{"formula": "V_O with SH added, near the amorphous HfO₂/amorphous In₂O₃ interface", "case": "0.6 Å from interface 1 on the amorphous In₂O₃ side", "xc": "HISS", "remark": "one site in one model; the passivant doesn't stay bonded at the defect; includes a wider rearrangement of the stack; its depth differs with its charge; the same calculation in HSE06 missed its lab check", "defect level (+6/+5) above EV of a-In₂O₃ [eV]": 1.62, "defect level (+5/+3) above EV of a-In₂O₃ [eV]": 1.85}